Simulation summary

Within rev-vdW-DF2, splitting of CH2NH2* into co-products CH2* and NH2* on the (110) face of tungsten (remark: not checked against measurements) is found to have a ΔE_rxn (species adsorbed separately) of -1.07 eV. Within r2SCAN+rVV10, a single Zn adatom on Co(0001) (remark: this method missed its lab check on metal adatoms) is found to have an energy of adsorption from the free atom (negative for stable adsorption) of -1.764 eV. Within r2SCAN+rVV10//rev-vdW-DF2, the reaction RuCp(CO)2* → Ru(CO)2* + (Cp)* on Ru(10-15) (remark: the same calculation in rev-vdW-DF2 missed its lab check) is found to have a forward activation barrier from the adsorbed reactant of 0.38 eV. Within r2SCAN-D4//ωB97X-D3(BJ), Cl atom loss from gaseous SnCl4(PH3) to form SnCl3(PH3) (remark: not checked against measurements) is found to have a D_0 of 3.36 eV. [Fe(H2O)6]³⁺(aq) + C3H3NS(aq) ⇌ [Fe(C3H3NS)(H2O)5]³⁺(aq) + H2O (ligand, in any protonation state: thiazole) was studied in r2SCAN-D4/SMD//B3LYP-D4 with no outer waters (remark: the same calculation in ωB97M-V/SMD missed its lab check; the method's mean absolute error on like measurements is 8.8 log units), where its log10 of the stability constant at 25 °C equals 1.1. cubic Ag (Fm-3m) (fully relaxed (111)[11-2] shear deformation) was studied in r2SCAN meta-GGA (remark: not checked against measurements; so low a stress is rough, and there may be a later peak), where its critical engineering shear strain at the stress peak equals 14 %. An O atom (bonded to 4 Ga; 3.21 Å from the defect) at interstitial H (charge +1; as a hydroxyl; nearest metals Ga at 2.4 Å, Zn at 2.5 Å, Zn at 2.5 Å, Ga at 2.7 Å and Ga at 2.8 Å) in amorphous Ga-Zn oxide (Ga:Zn = 2:1) was studied in r2SCAN meta-GGA (remark: such values missed their lab check; a learned potential made the glass), where its ¹⁷O quadrupole coupling constant (C_Q) equals 3.48 MHz and its EFG asymmetry parameter η equals 0.51. MoO2I on Si-terminated tetragonal MoSi2(112) was studied in rev-vdW-DF2 (remark: this method missed its lab check; the surface itself rearranges), where its adsorption energy (negative values indicate binding) equals -5.05 eV and its reaction energy to form it from solid molybdenum and gaseous HI, H2O and H2 equals -3.30 eV. a free-standing (001) slab of polar orthorhombic (Pca21) Hf0.5Zr0.5O2 with 6 cation layers (pristine surfaces, after in-plane lattice relaxation, polar axis [001], Hf and Zr occupying alternate planes, areas and face polarity assigned from the unrelaxed cut) was studied in r2SCAN+rVV10 (remark: not checked against measurements; the film left that phase as it relaxed, and what it became depends on the search), where its effective coordination number in cation layer 1, counted from the positively polarized surface equals 5.1, its effective coordination number in cation layer 2, counted from the positively polarized surface equals 6.2, its effective coordination number in cation layer 3, counted from the positively polarized surface equals 6.5, its effective coordination number in cation layer 4, counted from the positively polarized surface equals 6.5, its effective coordination number in cation layer 5, counted from the positively polarized surface equals 6.2 and its effective coordination number in cation layer 6, counted from the positively polarized surface equals 5.1. Mo(OH)F4 on the (110) surface of molybdenum was studied in r2SCAN+rVV10//rev-vdW-DF2 (remark: the same calculation in rev-vdW-DF2 missed its lab check), where its reaction energy to form it from solid molybdenum and gaseous HF, H2O and H2 equals -5.51 eV. Within transition-state theory on HSE06-D3(BJ)//r2SCAN+rVV10, the reaction [C8H17O3P]H* + MoCl5 → [C8H17O3P]MoCl4* + HCl at a full inhibitor layer of octylphosphonic acid (bound by OctPO3H2 + NH2* → PC8H18O3* + NH3; 4.3 per nm²), less one molecule per cell, on NH2/NH-terminated amorphous Si3N4 (4.3 NH2/nm², 4.3 NH/nm²) (10 Pa gas pressure, 1.16 nm² cell) (remark: not checked against measurements; a chelated product may be lower; an unconfirmed saddle; its edge-sharing tetrahedra may be unusually reactive; one patch of a glass that a learned potential made; the reference layer relaxed to a lower form; the separated products may be too high; the slab has a lower form; with estimated vibrations) is found to have a log10 of the site-normalized net reaction rate in s⁻¹ at 250 °C, with competing channels neglected of -6.0, a log10 of the site-normalized net reaction rate in s⁻¹ at 400 °C, with competing channels neglected of -4.9 and a log10 of the site-normalized net reaction rate in s⁻¹ at 550 °C, with competing channels neglected of -4.1. An O atom (bonded to 1 H at 0.97 Å, 1 Ti at 2.06 Å and 1 Zr at 2.12 Å; bonded to the added H; 1.9 Å into the monoclinic ZrO2(010) from the electrode's outer plane) at interstitial H (2.0 Å into the monoclinic ZrO2(010) from the electrode's outer plane) in a stack of monoclinic ZrO2(010) sandwiched between TiN(001) electrodes with an excess of 5.5 O atoms/nm² was studied in PBEsol ΔSCF on r2SCAN geometries (remark: atoms' shifts narrowly missed their lab check; one small model of the interface), where its ΔBE (O 1s, same atom, with defect minus without) equals 1.74 eV, its initial-state component of the O 1s CLS vs. the same atom in the defect-free cell equals 0.67 eV and its final-state component of the O 1s CLS vs. the same atom in the defect-free cell equals 1.07 eV. Within r2SCAN with semicore states, a Ga atom (bonded to 4 O at 1.82 to 2.05 Å) in non-crystalline InGaZnO4 (undefected host, quenched structure no. 2) (remark: such values missed their lab check; a learned potential made the glass) is found to have a quadrupole interaction constant C_Q of the ⁷¹Ga nucleus of 30.3 MHz. Within r2SCAN-D4//ωB97X-D3(BJ), gaseous NbH3⁻ (quartet, anion of: niobium trihydride) (remark: the doublet is spin-contaminated, so the true gap may differ much) is found to have an electronic energy of the doublet relative to the quartet of 0.46 eV. Within optB88-vdW//rev-vdW-DF2, the elementary step SiFCH3* + * → CH3* + SiF* on Si-terminated TiSi2(111) in the C54 phase (remark: the same calculation in rev-vdW-DF2 missed its lab check; the surface itself rearranges) is found to have a forward activation barrier from the adsorbed reactant of 1.47 eV. Decohesion between adjacent (211) planes in cubic NbC (Fm-3m) (a cut that shares one atomic plane's atoms between the two sides, with C outermost on one side and Nb on the other) was studied in PBEsol on rescaled r2SCAN geometries (remark: not checked against measurements; may be of another magnetic state; may depend on the slab's thickness), where its ideal work of separation to form two surfaces relaxed with (1×1) periodicity equals 6.07 J/m². Within transition-state theory on HSE06-D3(BJ)//r2SCAN+rVV10 with a ωB97M-V cluster correction, the etch step (*Si)GeHCl2 + H2O(g) → *SiH + GeHCl2(OH)(g) (H2O breaking the last Ge-Si back bond) on H-terminated Si(111) (one H per surface Si atom) (supercell cross-section 1.15 nm²) (remark: r2SCAN+rVV10 missed its lab check on barriers) is found to have a log10 of the rate of passage through the TS in s⁻¹ per free site from the gas-phase reactant at 1 Torr and 25 °C of -30.7, a log10 of the rate of passage through the TS in s⁻¹ per free site from the gas-phase reactant at 1 Torr and 250 °C of -16.6, a log10 of the rate of passage through the TS in s⁻¹ per free site from the gas-phase reactant at 1 Torr and 600 °C of -9.0, a log₁₀ of the surface reaction rate constant k (s⁻¹) from the adsorbed state at 25 °C of -25.1 and a log₁₀ of the surface reaction rate constant k (s⁻¹) from the adsorbed state at 250 °C of -9.8. Within RPBE//r2SCAN+rVV10, the reaction InCH3(g) → InCH3* (adsorption of a growth species) on pristine AlN(11-20) (slab area 1.07 nm² per cell) (remark: not checked against measurements) is found to have an adsorption energy (negative if bound) of -1.20 eV. Within r2SCAN meta-GGA, an extra Cu atom in organosilicate glass (SiCOH) with one methyl group to each Si (charge +1, mean over cells) (remark: the glass is a bond-switching model) is found to have a Bader charge of Cu at the start of migration of 0.72 e, a total magnetization at the starting point of the migration path of 0 μ_B, a d_min(Cu–X), X = any atom, migration initial state of 1.91 Å and an initial-state strain energy of the glass matrix for migration of 0.54 eV. one absorbed water molecule (undissociated or split into a hydroxyl pair) in an amorphous oxide with cation ratio In:Ga:Zn = 5:1:6 (at a site beside a void where it rests at charge 0 as two hydroxyls, with O bonded to In at 2.16 Å, In at 2.23 Å, Zn at 2.42 Å, and O bonded to In at 2.17 Å, Zn at 2.19 Å, In at 2.25 Å, Fermi level at the conduction band minimum, against water vapour) was studied in HISS (remark: a learned potential made the glass; not checked against measurements, and a related check on crystals missed; without dispersion; one site in one model), where its formation energy in charge state 0 equals -0.94 eV. Within PBEsol on r2SCAN geometries, Hf substituting for Cu at the unstable stacking fault for 1/6[11-2] slip on (111) in cubic Cu (Fm-3m) (remark: not checked against measurements) is found to have a segregation energy at the site closest to the fault plane (negative = bound) of -0.126 eV. Within ωB97M-V//ωB97X-D3(BJ), the gas-phase dissociation SiBr(NMe2)2⁺ → SiBr(NMe2)⁺ + NMe2 (remark: not checked against measurements) is found to have a dissociation energy at 0 K of 4.66 eV. a single gas-phase pair of neutral Co and Re atoms (lowest electronic state found, classical scattering, repulsive part of the potential, vs. center-of-mass energy) was studied in scalar-relativistic ωB97M-V (remark: not checked against measurements), where its momentum-transfer cross section at 100 eV equals 3.94 Å², its momentum-transfer cross section at 300 eV equals 2.63 Å², its momentum-transfer cross section at 1000 eV equals 1.55 Å² and its momentum-transfer cross section at 3000 eV equals 0.874 Å². One NH3 molecule in amorphous hydrogenated silicon carbonitride (a-SiCN:H) containing 39 at.% hydrogen (Si36N22C28H54 model) (saddle-point configuration at one amorphous cell's bottleneck, nearest atom 1.9 Å from the bottleneck center in the gas-free matrix, minimum penetrant–matrix distance N–H 2.02 Å) was studied in r2SCAN+rVV10 (remark: the glass is a bond-switching model), where its maximum guest harmonic frequency in the frozen-host approximation equals 3580 cm^-1, its 2nd highest harmonic frequency from the guest-only partial Hessian equals 3540 cm^-1, its 3rd highest harmonic vibrational wavenumber of the guest in the rigid glass equals 3420 cm^-1, its 4th highest harmonic frequency of the guest (host atoms fixed) equals 1650 cm^-1, its 5th highest harmonic frequency of the guest (host atoms fixed) equals 1630 cm^-1 and its 6th highest harmonic frequency of the guest (host atoms fixed) equals 1100 cm^-1.